DFT results

Compound & Symmetry & Case & lab value & Method & Remark & Result \\
\hline
orthorhombic BaCoN & #62 & - & - & r²SCAN & - & E_form -0.6 eV per atom \\
monoclinic AlLa2O6Sc & #14 & - & - & r2SCAN with the gap of HSE06, with independent particles & - & largest principal value of the long-wavelength refractive index n∞ 2.07; oscillator energy in the single-oscillator model of refractive index dispersion 10.0 eV \\
orthorhombic CuC5O2N2H3Br & #26 & - & - & r2SCAN, from the optical spectrum & - & plasma frequency of the Drude term 1.45 eV \\
Hf9Ti2Sn5O32 & P2 & - & - & r²SCAN & - & ε(0) 21 \\
rhombohedral AlMoO3 & #161 & temperature: 300, grain: 20, mass of: Al, mass: 96.0 & - & Boltzmann equation in PET-OMat, on a structure that the potential relaxed and DFT didn't, with Al's mass set to 96 & - & direction-averaged lattice thermal conductivity κ_lat at 300 K from the phonon BTE with a machine learning potential and one element's atomic mass altered 10.74 W m-1 K-1; phonon thermal conductivity κph in the best heat-conducting direction at 300 K with the mass of one atomic species altered (Boltzmann transport, machine learning interatomic potential) 11.22 W m-1 K-1; smallest eigenvalue of κ_lat (MLIP, phonon BTE, T = 300 K, one element's mass altered) 10.49 W m-1 K-1; κL,max/κL,min at 300 K with the mass of one element altered (MLIP, BTE) 1.07; average κL at 300 K without isotope scattering (MLIP, BTE, one element's mass altered) 10.86 W m-1 K-1; average fractional linewidth Γ/ω at T = 300 K from the ML-potential phonon BTE with a fictitious mass for one atomic species 1.69 % \\
tetragonal NiRuSi4 & #123 & - & - & r²SCAN & - & degree of current spin polarization (negative when minority-spin dominated) 0.00 %; smallest principal plasma frequency 4.73 eV; intraband plasma frequency maximised over crystal directions 5.54 eV; bulk resistivity times mean free path, ρ0λ 12.7 10⁻¹⁶ Ω m²; ρ0λ along the optimal transport axis 11.2 10⁻¹⁶ Ω m²; highest ρλ among the transport axes 17.8 10⁻¹⁶ Ω m² \\
monoclinic ordered CdSn0.25Ge0.5Si0.25As2 & #3 & - & - & AMSET (on HSE06's bands) & - & electron drift mobility in the photodiode 5616.4 cm²/Vs; hole drift mobility in the photodiode 421.9 cm²/Vs \\
monoclinic AgAsCuP3 & #14 & temperature: 300 & - & r2SCAN+rVV10 & - & Tr(κL)/3 of the isotopically pure material at 300 K (BTE, r2SCAN functional) 1.52 W m-1 K-1; four-phonon scattering rate of heat-carrying phonons normalized to their total rate at 300 K (Boltzmann equation, r2SCAN functional) 12.2 %; r2SCAN BTE mean free path Λ50 at 50% thermal conductivity accumulation at 300 K 37.8 nm \\
V2BrClF4 & P2/m & - & - & r2SCAN+U+rVV10 & - & Γ_4ph/Γ_total of heat-carrying phonons at 300 K (r2SCAN+U, BTE) 10.7 %; phonon mean free path at 50% cumulative lattice thermal conductivity at 300 K (BTE, r2SCAN+U) 17.5 nm \\
orthorhombic Ba3Cs2O & #59 & (051) face & - & r²SCAN & perhaps lowered by a distortion & surface energy 0.1 J/m² \\
LiGaAlSiSb & R3m & - & - & r²SCAN & - & calculated density 3.87 g/cc; E_hull (compound itself excluded from the hull) 57 meV per atom; cohesive energy of the solid 3.27 eV per atom \\
Si11As4 & F-43m & - & - & r²SCAN & - & calculated density 3.22 g/cc; cohesive energy of the solid 4.21 eV per atom \\
tetragonal Cu3GaHgSiTe8Zn2 & #81 & temperature: 600, bands: hse06, carriers: holes, doping: 19 & - & AMSET without the carriers' screening of phonons (r2SCAN's bands fitted to HSE06's, with spin-orbit coupling) & - & AMSET thermopower at 600 K for 10¹⁹ cm⁻³ hole doping 357 uV/K; (S²σ)_max for hole doping (AMSET, T = 600 K) 18.8 μW/(cm K²); doping-optimised p-type AMSET power factor along the most favourable axis at 600 K 19.4 μW/(cm K²); best-to-worst-axis S²σ ratio at 600 K from AMSET, at the hole concentration that maximises the best-axis S²σ 1.1; peak p-type ZT at 600 K with an assumed lattice thermal conductivity 0.76 \\
Mg2SiO4 & Fd-3m & - & bulk modulus 184 GPa (γ (spinel)) & r²SCAN & - & bulk modulus B 192 GPa \\
CaAlO(BO3) & Cccm & - & - & r2SCAN, of the electrons alone, at long wavelengths & - & double refraction 0.043; refractive index 1.596 \\
orthorhombic Hf2O6PbSr & #31 & - & - & DD-RSH-CAM with spin-orbit coupling & - & theoretical band gap 4.9 eV \\
cubic As4Sn11 & #216 & temperature: 300 & - & Boltzmann equation in r2SCAN+rVV10 & - & average phonon linewidth-to-frequency ratio at 300 K from the Boltzmann transport equation with r2SCAN 0.76 %; relative coherence contribution to the lattice thermal conductivity at 300 K (BTE, r2SCAN) 1.51 % \\
tetragonal Li2N4SiW & #82 & - & - & r²SCAN & - & calculated density 5.14 g/cc; E_hull (compound itself excluded from the hull) 29 meV per atom; cohesive energy of the solid 5.32 eV per atom \\
rhombohedral barium orthophosphate & #166 & temperature: 300 & - & Boltzmann equation in PET-MAD, on a structure that the potential relaxed and DFT didn't & - & relative coherence contribution to the lattice thermal conductivity at 300 K (BTE, machine-learned potential) 12.87 %; relative contribution of four-phonon processes to the scattering of heat-carrying modes at 300 K, from the Boltzmann transport equation with a machine-learned potential 13.6 %; κ-weighted median phonon MFP (MLIP, BTE, 300 K) 11.8 nm; a-axis lattice thermal conductivity at 300 K (BTE, machine-learned potential) 1.64 W m-1 K-1; κ_lat along the b axis at 300 K from the phonon Boltzmann equation with a machine-learned potential 1.64 W m-1 K-1; κL along c at 300 K (MLIP-BTE) 2.15 W m-1 K-1 \\
rhombohedral scandium bromide & #167 & - & ScBr3 (R-3): formation enthalpy -743.1 kJ/mol (298 K) & PBEsol & - & E_form -1.7 eV per atom \\
trigonal Ca2MgS3 & #164 & temperature: 300, grain: 20 & - & r²SCAN & - & lattice thermal conductivity κL in the c direction at 300 K from the phonon BTE with the r2SCAN functional 10.12 W m-1 K-1 \\
tetragonal LiSSr & #129 & - & - & r²SCAN & - & bulk modulus B 30 GPa \\
Ir2Te5 & P-1 & - & - & r²SCAN & - & calculated density 9.79 g/cc; E_hull (compound itself excluded from the hull) 48 meV per atom; cohesive energy of the solid 3.93 eV per atom; N(EF) 0.44 per eV per atom \\
AlGeF5 & P212121 & - & - & r²SCAN & - & atomic volume 13 A^3/atom \\
tetragonal Ba4InO12Sb3 & #141 & - & - & perturbation theory for the dielectric response (r2SCAN) & - & high-frequency dielectric constant ε∞ used in the polaron model 5.52 \\
orthorhombic GaLiSb2 & #29 & - & - & r2SCAN+rVV10 & - & calculated density 5.29 g/cc; E_hull (compound itself excluded from the hull) 135 meV per atom; cohesive energy of the solid 2.78 eV per atom \\
triclinic Bi2O8SiTe & #2 & - & - & MPB, on r2SCAN+rVV10 with the gap of HSE06 & - & minimum wavelength for anomalous GVD in a waveguide 597 nm \\
orthorhombic At2Cs4O & #55 & - & - & r2SCAN+rVV10 & - & total magnetic moment per atom 0.0 μB per atom \\
K3NiO4 & Fmm2 & - & - & r2SCAN+U & - & G-modulus 18 GPa; elastic modulus (E) 45 GPa \\
orthorhombic MoO4Ta & #65 & (100) face & - & r2SCAN+U & - & ionization energy 5.6 eV \\
orthorhombic Na2NiO4Ti & #57 & (010) face & - & r2SCAN+U & - & surface energy 0.9 J/m² \\
cubic PtSi2 & #225 & - & - & r²SCAN & - & bulk modulus B 168 GPa \\